Formula	Symmetry	Functional	Remark	Relative energy vs. R-3m ordering [meV per atom]
L10 PdAu	-	MACE-MPA-0 (machine-learned potential)	-	-23.29
cubic CaGeTe2	#227	WC	doubtful: it includes the strain energy of another functional's geometry	1.509
Hf3ZrS8	P2/m	SCAN	doubtful: it includes the strain energy of another functional's geometry	0.111
tetragonal Y2BiTe	#123	WC	doubtful: it includes the strain energy of another functional's geometry	-5.116